First-principles data

Lu2Ru2O7 (space group Fd-3m), interstitial K; r2SCAN; change of the cell's net moment with one K atom added 4.98 μB